Calculated properties

crystal, symmetry, system, functional, result
ordered Ta1.5Nb0.5WAg, "Pmm2, no. 25", at 6 gigapascals, r2SCAN+SOC, D(E) averaged from about 0.2 eV below to about 0.2 eV above EF 0.773 states/eV per atom
1T-platinum disulphide, -, "(10-10) biaxial strain, ε = +2%", LMBJ, hole eff. mass (directional harmonic avg.) 0.654 m₀